Simulation summary

When the Cl_{i}–C_{Si} pair in c-Si (charge -1, Cs but nearly C3v symmetry, local vibrational mode: the 3rd highest of 3, mainly a stretch of Si-Cl) is calculated with r2SCAN, the harmonic wavenumber ν̃ is 559 cm⁻¹, the harmonic frequency calculated in the 64-atom host supercell with one k-point is 561 cm⁻¹, the vibrational frequency in the harmonic approximation with the defect's C labelled as ¹³C rather than ¹²C is 558 cm⁻¹, the harmonic wavenumber (³⁷Cl in place of ³⁵Cl at the defect's Cl) is 551 cm-1 and the harmonic wavenumber for ²⁸Si → ³⁰Si substitution at a site 2.04 Å from the Cl atom of the defect is 552 cm⁻¹. We ran r2SCAN on a self-supporting film (orientation (110), thickness 1.16 nm) of Ag (space group Fm-3m) (8 atomic layers) and found that its g(E_F), electronic density of states per atom at the Fermi level is 0.282 states/(eV atom). When aqueous [Zn(C3H10N2)(H2O)4]²⁺ (octahedral, singlet, ligand bound by 2 amine N; ligand, in any protonation state: 1,3-diaminopropane) is calculated with B3LYP-D4/C-PCM with no outer waters, the highest harmonic vibrational frequency is 3833 cm⁻¹. When the gas-phase dissociative ionization e⁻ + Me2SO2 → CH3SO2⁺ + CH3 + 2 e⁻ (parent molecule: dimethyl sulfone) is calculated with r2SCAN-D4//ωB97X-D3(BJ) (remark: not checked against measurements), the 0 K thermochemical threshold energy is 11.51 eV. We ran PBEsol on HSE06 geometries on the C_{i}–C_{i} pair in 4H-SiC (space group P6_3mc) (4H polytype, charge +1, spin 1/2, about Cs symmetry, nucleus: Si with 4 C at 1.86 to 1.89 Å, 2.8 Å from the atom with the most spin) and found that its spin density integrated over the atom's Voronoi cell is 0.019 electrons. We ran rev-vdW-DF2 on the reaction (CH3)3CN* → CH3C(CH2)(CH3)N* + H* on Si-terminated Mo3Si(110) and found that its C–H distance in the transition state, breaking bond is 1.63 Å, its magnitude of the imaginary frequency at the transition state in the rigid-slab approximation is 711 cm⁻¹, its total net Bader charge of the adsorbed species in the TS geometry is -1.60 e and its zero-point energy correction to the forward activation energy is -0.16 eV. When the reaction [C5H7O2]* + HfCp2Cl2 → Cl* + [C5H7O2]Hf(C5H5)2Cl* (HfCp2Cl2 = dichlorobis(cyclopentadienyl)hafnium) at a full inhibitor layer of acetylacetone (enol) (bound by Hacac + OH* → C5H7O2* + H2O; 3.3 per nm²), less one molecule per cell, on OH-terminated amorphous HfO2 (6.7 OH nm⁻²) (1.19 nm² cell, gas at 10 Pa) is calculated with transition-state theory on HSE06-D3(BJ)//r2SCAN+rVV10 (remark: not checked against measurements; one patch of a glass that a learned potential made; with estimated vibrations), the k_B T² d ln k/dT for the reaction from the adsorbed state at 250 °C is 1.04 eV, the common logarithm of the forward reaction rate coefficient (per second, from the adsorbed state) at 250 °C is 3.4, the log k_b (base 10, backward reaction, s⁻¹) at 250 °C is 7.9 and the log10 of the one-way (forward) rate per site in s⁻¹ at 250 °C, with no reverse reaction is -3.9. When the coincidence interface of C54 TiSi2(001) with two sheets of graphene (matched at 1:4 surface cells, rotated by 0.1°, graphene strained by -2.8% and -3.4%, with a the shortest axis and c the longest) is calculated with r2SCAN+rVV10 (remark: an idealized interface; the partner is strained, as a thick film wouldn't be; a lower structure may exist), the shortest distance between silicon and carbon atoms on opposite sides of the interface is 3.19 Å and the shortest distance between titanium and carbon atoms on opposite sides of the interface is 2.44 Å. When the reaction CH2CHC(O)CHCHCHC* → CH2CHC(O)CHCCHC* + H* on Rh(111) is calculated with harmonic transition-state theory on r2SCAN+rVV10//rev-vdW-DF2 (remark: the same calculation in rev-vdW-DF2 missed its lab check on barriers; the slab's lower magnetic state isn't used), the log10(k_f/s⁻¹) at 200 °C is 8.5, the log10(k_f/s⁻¹) at 300 °C is 9.4, the log10(k_f/s⁻¹) at 400 °C is 10.0 and the 300 °C reverse rate constant per site at unit coverages, log10(k/s⁻¹) is 7.9. When an unsupported 8-cation-layer Hf0.5Zr0.5O2 (101) slab cleaved from the tetragonal P42/nmc phase (indexed on a 3.6 × 3.6 × 5.2 Å cell, Hf and Zr in alternate planes, bare) is calculated with r2SCAN+rVV10 (remark: not checked against measurements), the surface energy (mean of both faces) is 1.51 J/m², the ΔE vs. bulk monoclinic (P21/c) is 360.2 meV per cation, the E(parent bulk) − E(monoclinic P21/c bulk) is 94.9 meV per cation and the vacuum-level difference ΔE_vac between the two sides (absolute value) is 0.02 eV. We ran collision theory for hard spheres 5 Å across on the gas-phase reaction between WCl6 and SiH3 yielding WCl5 and SiH3Cl by abstraction (remark: not checked against measurements; no saddle was found, and the real rate may be far lower) and found that its upper bound on log10 k_HPL at 100 °C (k in cm³/molecule/s) is -9.4, its upper bound on log10 k_HPL at 200 °C (k in cm³/molecule/s) is -9.3, its upper bound on log10 k_HPL at 300 °C (k in cm³/molecule/s) is -9.3 and its upper bound on log10 k_HPL at 400 °C (k in cm³/molecule/s) is -9.3. When the reaction SiI3CH3* → CH3* + SiI3* on Si-terminated C54-TiSi2(111) is calculated with harmonic transition-state theory on RPBE//rev-vdW-DF2 (remark: only an estimate, as no saddle converged; the reactant is unbound in this method, so this means little), the log10(k_f/s⁻¹) at 200 °C is -0.7, the log10(k_f/s⁻¹) at 300 °C is 1.9 and the log10(k_f/s⁻¹) at 400 °C is 3.6.